DFT results

DFT-r2SCAN predicts that YNbCo2Sb2 in No. 31 has a bulk over shear modulus of 1.69, a longitudinal sound speed of 5.30 km/s, a transverse sound speed of 3.05 km/s, a mean sound speed of 3.38 km/s, a Debye temperature of 377 K and a minimum lattice thermal conductivity of 0.89 W/(m K). DFT-r2SCAN predicts that Mg3MnS4 in P2/c has a bulk over shear modulus of 1.49, a longitudinal sound speed of 7.12 km/s, a transverse sound speed of 4.24 km/s, a mean sound speed of 4.69 km/s, a Debye temperature of 537 K and a minimum lattice thermal conductivity of 1.3 W/(m K). DFT-r2SCAN gives Rh2ZrSn in I4/mmm (remark: metallic, and in good metals electrons carry most of the heat) a bulk over shear modulus of 2.79, a longitudinal sound speed of 5.22 km/s, a transverse sound speed of 2.57 km/s, a mean sound speed of 2.89 km/s, a Debye temperature of 335 K and a minimum lattice thermal conductivity of 0.88 W/(m K). DFT-r2SCAN predicts that uranium dodecaboride in No. 225 (remark: metallic, and in good metals electrons carry most of the heat) has a bulk over shear modulus of 1.00, a longitudinal sound speed of 9.61 km/s, a transverse sound speed of 6.29 km/s, a mean sound speed of 6.90 km/s, a Debye temperature of 1029 K and a minimum lattice thermal conductivity of 3.1 W/(m K). Experimentally, it has a Debye temperature of 740 K (diffraction, x-ray). DFT-r2SCAN predicts that Li3Nd2(BO3)3 in No. 14 has a bulk over shear modulus of 2.43, a longitudinal sound speed of 6.11 km/s, a transverse sound speed of 3.15 km/s, a mean sound speed of 3.52 km/s, a Debye temperature of 482 K and a minimum lattice thermal conductivity of 1.5 W/(m K). DFT-r2SCAN gives lithium orthotellurate in No. 148 a bulk over shear modulus of 1.19, a longitudinal sound speed of 5.65 km/s, a transverse sound speed of 3.56 km/s, a mean sound speed of 3.92 km/s, a Debye temperature of 549 K and a minimum lattice thermal conductivity of 1.6 W/(m K). DFT-r2SCAN gives Zr8Co2C in C2/m (remark: metallic, and in good metals electrons carry most of the heat) a bulk over shear modulus of 2.17, a longitudinal sound speed of 5.09 km/s, a transverse sound speed of 2.72 km/s, a mean sound speed of 3.04 km/s, a Debye temperature of 338 K and a minimum lattice thermal conductivity of 0.82 W/(m K). DFT-r2SCAN gives La7Zn in No. 225 (remark: metallic, and in good metals electrons carry most of the heat) a bulk over shear modulus of 1.67, a longitudinal sound speed of 2.75 km/s, a transverse sound speed of 1.59 km/s, a mean sound speed of 1.76 km/s, a Debye temperature of 164 K and a minimum lattice thermal conductivity of 0.32 W/(m K). DFT-r2SCAN predicts that La2ZrIrAs2O2 in No. 115 (remark: metallic, and in good metals electrons carry most of the heat) has a bulk over shear modulus of 2.23, a longitudinal sound speed of 4.39 km/s, a transverse sound speed of 2.33 km/s, a mean sound speed of 2.60 km/s, a Debye temperature of 288 K and a minimum lattice thermal conductivity of 0.69 W/(m K). DFT-r2SCAN gives Ti2FeCo in No. 225 (remark: metallic, and in good metals electrons carry most of the heat) a bulk over shear modulus of 1.70, a longitudinal sound speed of 6.38 km/s, a transverse sound speed of 3.66 km/s, a mean sound speed of 4.07 km/s, a Debye temperature of 512 K and a minimum lattice thermal conductivity of 1.4 W/(m K). r²SCAN+rVV10 gives C4H7NO6P2S2 in P-1 a bulk over shear modulus of 1.83, a longitudinal sound speed of 4.72 km/s, a transverse sound speed of 2.65 km/s, a mean sound speed of 2.95 km/s, a Debye temperature of 401 K and a minimum lattice thermal conductivity of 1.2 W/(m K). DFT-r2SCAN gives La2Pd6Ga in No. 164 (remark: metallic, and in good metals electrons carry most of the heat) a bulk over shear modulus of 3.13, a longitudinal sound speed of 4.17 km/s, a transverse sound speed of 1.97 km/s, a mean sound speed of 2.22 km/s, a Debye temperature of 248 K and a minimum lattice thermal conductivity of 0.63 W/(m K). DFT-r2SCAN predicts that Ca3Au2Zn2P4 in No. 164 (remark: metallic, and in good metals electrons carry most of the heat) has a bulk over shear modulus of 1.88, a longitudinal sound speed of 4.76 km/s, a transverse sound speed of 2.66 km/s, a mean sound speed of 2.96 km/s, a Debye temperature of 324 K and a minimum lattice thermal conductivity of 0.76 W/(m K). r²SCAN+U predicts that rubidium manganese trichloride in No. 221 has a bulk over shear modulus of 1.83, a longitudinal sound speed of 4.39 km/s, a transverse sound speed of 2.47 km/s, a mean sound speed of 2.75 km/s, a Debye temperature of 276 K and a minimum lattice thermal conductivity of 0.59 W/(m K). r²SCAN+U predicts that fairfieldite (Ca2Mn(PO4)2·2H2O) has a bulk over shear modulus of 2.01, a longitudinal sound speed of 6.72 km/s, a transverse sound speed of 3.67 km/s, a mean sound speed of 4.10 km/s, a Debye temperature of 563 K and a minimum lattice thermal conductivity of 1.7 W/(m K). DFT-r2SCAN gives ZrFeIrAl in No. 216 a bulk over shear modulus of 1.75, a longitudinal sound speed of 5.93 km/s, a transverse sound speed of 3.38 km/s, a mean sound speed of 3.75 km/s, a Debye temperature of 455 K and a minimum lattice thermal conductivity of 1.2 W/(m K). DFT-r2SCAN gives Gd2TiO5 in No. 62 a bulk over shear modulus of 2.12, a longitudinal sound speed of 5.65 km/s, a transverse sound speed of 3.04 km/s, a mean sound speed of 3.39 km/s, a Debye temperature of 425 K and a minimum lattice thermal conductivity of 1.2 W/(m K). DFT-r2SCAN gives Zr3Ti4 in P63/m (remark: metallic, and in good metals electrons carry most of the heat) a bulk over shear modulus of 3.26, a longitudinal sound speed of 5.16 km/s, a transverse sound speed of 2.41 km/s, a mean sound speed of 2.71 km/s, a Debye temperature of 298 K and a minimum lattice thermal conductivity of 0.76 W/(m K). r²SCAN+rVV10 predicts that Sr2SiSe2S2 in No. 11 has a bulk over shear modulus of 1.88, a longitudinal sound speed of 4.18 km/s, a transverse sound speed of 2.34 km/s, a mean sound speed of 2.60 km/s, a Debye temperature of 263 K and a minimum lattice thermal conductivity of 0.57 W/(m K). DFT-r2SCAN gives MgCr2V2S8 in Imm2 a bulk over shear modulus of 2.47, a longitudinal sound speed of 5.56 km/s, a transverse sound speed of 2.85 km/s, a mean sound speed of 3.19 km/s, a Debye temperature of 358 K and a minimum lattice thermal conductivity of 0.89 W/(m K). DFT-r2SCAN predicts that Y3Zn2Al in No. 123 (remark: metallic, and in good metals electrons carry most of the heat) has a bulk over shear modulus of 1.66, a longitudinal sound speed of 4.82 km/s, a transverse sound speed of 2.79 km/s, a mean sound speed of 3.10 km/s, a Debye temperature of 324 K and a minimum lattice thermal conductivity of 0.72 W/(m K). DFT-r2SCAN predicts that FeCo3Sb12 in No. 148 (remark: metallic, and in good metals electrons carry most of the heat) has a bulk over shear modulus of 1.40, a longitudinal sound speed of 4.79 km/s, a transverse sound speed of 2.89 km/s, a mean sound speed of 3.20 km/s, a Debye temperature of 333 K and a minimum lattice thermal conductivity of 0.72 W/(m K). DFT-r2SCAN gives Pd8PtSb2 in No. 71 (remark: metallic, and in good metals electrons carry most of the heat) a bulk over shear modulus of 4.02, a longitudinal sound speed of 4.29 km/s, a transverse sound speed of 1.86 km/s, a mean sound speed of 2.10 km/s, a Debye temperature of 245 K and a minimum lattice thermal conductivity of 0.69 W/(m K). DFT-r2SCAN gives lanthanum oxyfluoride in No. 62 a bulk over shear modulus of 2.15, a longitudinal sound speed of 5.75 km/s, a transverse sound speed of 3.08 km/s, a mean sound speed of 3.44 km/s, a Debye temperature of 408 K and a minimum lattice thermal conductivity of 1.1 W/(m K). r²SCAN+rVV10 predicts that C22H46N6S2 in No. 2 has a bulk over shear modulus of 2.69, a longitudinal sound speed of 3.91 km/s, a transverse sound speed of 1.95 km/s, a mean sound speed of 2.19 km/s, a Debye temperature of 325 K and a minimum lattice thermal conductivity of 1.1 W/(m K). DFT-r2SCAN gives Hf2Co in No. 227 (remark: metallic, and in good metals electrons carry most of the heat) a bulk over shear modulus of 2.54, a longitudinal sound speed of 4.09 km/s, a transverse sound speed of 2.08 km/s, a mean sound speed of 2.33 km/s, a Debye temperature of 265 K and a minimum lattice thermal conductivity of 0.67 W/(m K). DFT-r2SCAN predicts that SrCa2RhO5 in No. 71 has a bulk over shear modulus of 2.06, a longitudinal sound speed of 6.75 km/s, a transverse sound speed of 3.67 km/s, a mean sound speed of 4.09 km/s, a Debye temperature of 514 K and a minimum lattice thermal conductivity of 1.4 W/(m K). DFT-r2SCAN gives Ta4Mn3Ru in Pmmm (remark: metallic, and in good metals electrons carry most of the heat) a bulk over shear modulus of 2.02, a longitudinal sound speed of 5.53 km/s, a transverse sound speed of 3.02 km/s, a mean sound speed of 3.36 km/s, a Debye temperature of 410 K and a minimum lattice thermal conductivity of 1.1 W/(m K). DFT-r2SCAN gives SrCa2WO6 in No. 146 a bulk over shear modulus of 2.33, a longitudinal sound speed of 5.78 km/s, a transverse sound speed of 3.02 km/s, a mean sound speed of 3.38 km/s, a Debye temperature of 415 K and a minimum lattice thermal conductivity of 1.1 W/(m K). DFT-r2SCAN gives Cr5Ge3C in No. 193 (remark: metallic, and in good metals electrons carry most of the heat) a bulk over shear modulus of 0.97, a longitudinal sound speed of 4.90 km/s, a transverse sound speed of 3.23 km/s, a mean sound speed of 3.54 km/s, a Debye temperature of 447 K and a minimum lattice thermal conductivity of 1.1 W/(m K). DFT-r2SCAN gives HfZrTi in No. 194 (remark: metallic, and in good metals electrons carry most of the heat) a bulk over shear modulus of 1.59, a longitudinal sound speed of 4.56 km/s, a transverse sound speed of 2.67 km/s, a mean sound speed of 2.96 km/s, a Debye temperature of 320 K and a minimum lattice thermal conductivity of 0.73 W/(m K). r²SCAN+rVV10 predicts that Ba7BiSe5 in No. 63 has a bulk over shear modulus of 1.83, a longitudinal sound speed of 3.36 km/s, a transverse sound speed of 1.89 km/s, a mean sound speed of 2.10 km/s, a Debye temperature of 185 K and a minimum lattice thermal conductivity of 0.35 W/(m K).